{"compound": "Ba2CuZnGe2", "space_group": "P-6m2", "method": "DFT (r2SCAN)", "remark": "doubtful", "ω_p ∥ c [eV]": 0.429, "ρ_0 × λ (∥ c) [10⁻¹⁶ Ω m²]": 609.2}
{"compound": "BeZn2Se2Te", "space_group": "P3m1", "method": "DFT (PBEsol)", "E_f [eV per atom]": -0.57}
{"compound": "Ba2HFCl2", "space_group": "P-4m2", "method": "hybrid DFT (HSE06)", "lowest optical-branch frequency at the BZ center (negative for an imaginary mode) [cm-1]": 79.52}
{"compound": "TiB", "space_group": "Pnma", "method": "DFT (PBEsol)", "density of states within about 0.2 eV of the Fermi energy [states/eV per atom]": 0.500, "G_H [GPa]": 200.9, "isotropic Young's modulus in the Voigt–Reuss–Hill (VRH) scheme [GPa]": 461.5, "Poisson's ratio (Voigt–Reuss–Hill average)": 0.149, "speed of sound (longitudinal, polycrystalline) [km s⁻¹]": 10.19, "polycrystalline transverse sound velocity [km s⁻¹]": 6.549, "measured": "Young's modulus = 467 GPa"}
{"compound": "Bi2Ti4O11", "space_group": "C2/m", "system": "+2% biaxial strain in the (001) plane", "method": "hybrid DFT (HSE06)", "remark": "without LO-TO splitting", "highest-frequency Γ mode without LO–TO splitting [cm-1]": 912}
{"compound": "La2W4SiGe3C2", "space_group": "I4mm", "method": "mBEEF", "mean atomic volume [Å3/atom]": 16.4}
{"compound": "Ti2Ta", "space_group": "Cmcm", "method": "DFT (LDA)", "density of states within about 0.2 eV of the Fermi energy [states/eV per atom]": 1.348}
{"compound": "MgVO3", "space_group": "Cmcm", "system": "-3% uniaxial strain along [001], other dimensions held", "method": "rSCAN", "max. atomic spin moment m_s [μ_B]": 1.007}
{"compound": "Sc3Co6ZnIn2", "space_group": "C2/m", "method": "DFT (PBEsol)", "θ_D from the mean sound velocity [K]": 397.1}
{"compound": "PtNi3", "space_group": "R-3m", "method": "r2SCAN+rVV10", "calculated E_gap [eV]": 0.00}
{"compound": "ordered MoSi0.5Ge1.5", "space_group": "Amm2", "method": "DFT (PBEsol)", "E_f [eV per atom]": -0.32}
{"compound": "ZnRhF6", "space_group": "R-3", "system": "+2.4% biaxial strain parallel to (0001)", "method": "AM05", "density of states within about 0.2 eV of the Fermi energy [states/eV per atom]": 0.852, "electron spin polarization in an energy window around E_F [%]": -93.12, "max. atomic spin moment m_s [μ_B]": 0.652}